First-principles data

We ran r2SCAN+U on hexagonal BaMn(CO<sub>3</sub>)F<sub>2</sub> [P6<sub>3</sub>/m, #176] and found that its root-mean-square displacement of Ba along one axis at 0 K is 0.040 Å, its root-mean-square displacement of Mn along one axis at 0 K is 0.047 Å, its root-mean-square displacement of C along one axis at 0 K is 0.053 Å, its root-mean-square displacement of O along one axis at 0 K is 0.064 Å and its root-mean-square displacement of F along one axis at 0 K is 0.071 Å. We ran r2SCAN on tetragonal ZnRuTeO<sub>6</sub> [P4<sub>2</sub>nm, #102] and found that its root-mean-square displacement of Zn along one axis at 0 K is 0.040 Å, its root-mean-square displacement of Ru along one axis at 0 K is 0.029 Å, its root-mean-square displacement of Te along one axis at 0 K is 0.027 Å and its root-mean-square displacement of O along one axis at 0 K is 0.053 Å. We ran r2SCAN+rVV10 on tetragonal AgInGeTe<sub>4</sub> [I-4, #82] and found that its root-mean-square displacement of Ag along one axis at 0 K is 0.051 Å, its root-mean-square displacement of In along one axis at 0 K is 0.044 Å, its root-mean-square displacement of Ge along one axis at 0 K is 0.044 Å and its root-mean-square displacement of Te along one axis at 0 K is 0.042 Å. We ran r2SCAN on orthorhombic Y<sub>2</sub>Ni<sub>2</sub>Ga [Immm, #71] and found that its root-mean-square displacement of Y along one axis at 0 K is 0.041 Å, its root-mean-square displacement of Ni along one axis at 0 K is 0.048 Å and its root-mean-square displacement of Ga along one axis at 0 K is 0.043 Å.